First-principles data

single Ru adatom on the Cu(110) surface by transition-state theory on r2SCAN+rVV10 (remark: this method missed its lab check on barriers; the adatom is metastable, as it's lower once it enters or rearranges the surface; the prefactor is assumed, and may be tenfold off) -> kex per path, adatom ↔ surface atom (T = 25 °C) 320000 s⁻¹, kex per path, adatom ↔ surface atom (T = 100 °C) 7.8e+06 s⁻¹, kex per path, adatom ↔ surface atom (T = 250 °C) 3e+08 s⁻¹, kex per path, adatom ↔ surface atom (T = 400 °C) 2.3e+09 s⁻¹
free-standing (110) slab of polar orthorhombic (Pca21) Hf₀.₅Zr₀.₅O₂ with 4 cation layers, adsorbate-free, polar along c, Hf and Zr ordered in alternate layers by HSE06 on r2SCAN+rVV10 geometries (remark: not checked against measurements; the k-mesh can miss a band edge) -> Eea relative to the bulk conduction-band edge (mean of both sides) 1.13 eV
reaction AlH(N(CH3)2)* → Al(N(CH3)2)* + H* on Al-terminated Al3Ti(110) by RPBE//rev-vdW-DF2 -> ETS − EIS, with the adsorbed reactant as initial state 0.81 eV
α-trisilicon tetranitride, iridium dopant on a silicon site, 6c site, 4-fold coordinated by nitrogen, average site–N distance 1.74 Å by G0W0@r2SCAN + r2SCAN relaxation energies (remark: spin-orbit coupling matters here, and is left out; less sure for a partly filled d or f shell; an unsure finite-size correction; a charge may not be stable; the host's gap may be too narrow; not converged with the cell's size; not checked against measurements) -> (2-/3-) triple acceptor level above the valence band 4.79 eV
reaction AlH(N(CH3)2)2* → AlH(N(CH3)2)* + N(CH3)2* on Al-terminated γ-TiAl(110) by rev-vdW-DF2 -> length of the breaking Al-N bond in the transition state 3.30 Å, imaginary frequency of the transition state (magnitude, rigid slab) 85 cm^-1, transition-state net Bader charge of the adsorbate -1.76 e, zero-point vibrational energy correction to the forward reaction barrier -0.09 eV
atomic H adsorbed on Si-terminated C54-TiSi2(111) precovered with 17.6 Ti per nm², cell cross-section 1.36 nm^2 by optB88-vdW//rev-vdW-DF2 (remark: the same calculation in rev-vdW-DF2 missed its lab check on clean surfaces; the program warned about an electronic state) -> H₂(g)-referenced formation energy -0.91 eV, shift in adsorption energy vs. the clean surface (positive if weaker) -0.66 eV
conversion of aqueous [Sr(H₂O)₉]²⁺ to [Sr(C₂H₄NO₂)(H₂O)₇]⁺ with uptake of one C₂H₄NO₂⁻ and loss of 2 H₂O, ligand, in any protonation state: glycinate by PBE0-D3(BJ)/SMD//B3LYP-D4 with no outer waters (remark: the same calculation in ωB97M-V/SMD missed its lab check; the method's mean absolute error on like measurements is 8.8 log units) -> log stability constant (log₁₀ K) at 25 °C 6.0
amorphous HfO₂ with 6.7 OH groups/nm², C atom (bonded to 3 H and Al, and to Hf of the surface) of intact adsorbed AlMe3, coverage = 0.84/nm2 by PBEsol ΔSCF on r2SCAN+rVV10 geometries (remark: not checked against measurements; one small patch, and a learned potential made the glass; a bond of the surface opens) -> C 1s BE shift from the vapor-phase AlMe3 value for C with bonds to 3 H and Al -1.14 eV
metallic silver (space group Fm3̄m, cubic), unsupported 0.73-nm-thick nanosheet with (110) faces, made, 5 atomic layers thick, [001] transport direction, T = 300 K by PBEsol on rescaled r2SCAN geometries (remark: not checked against measurements) -> width-normalised ballistic conductance for a chemical potential shift of -0.2 eV 7.20 G₀/nm, width-normalised ballistic conductance for a chemical potential shift of -0.1 eV 7.38 G₀/nm, width-normalised ballistic conductance for a chemical potential shift of +0.1 eV 7.69 G₀/nm, width-normalised ballistic conductance for a chemical potential shift of +0.2 eV 7.72 G₀/nm
HfO₂ (polar orthorhombic Pca2₁) doped with Ba on 3.12% of the cation sublattice and charge-balanced by vacancies on 1.56% of O sites, (001) film, +2% biaxial strain, Hf₃₁BaO₆₃ SQS cell, single domain, axis 1 = long axis, axis 3 ∥ P (fluorite reference) by PBEsol (remark: not checked against measurements) -> clamped-film piezoelectric coefficient d33,f along the film normal -6.26 pm/V
Au adatom defect in free-standing monolayer MoSe₂ (2H phase) by r2SCAN+rVV10 (remark: not checked against measurements) -> neutral defect formation energy referenced to fcc Au 2.78 eV
gas-phase negative ion formation via e⁻ + GeHI → GeH⁻ + I by B2GP-PLYP-D3(BJ)//ωB97X-D3(BJ) (remark: not checked against measurements) -> thermochemical threshold at 0 K 1.75 eV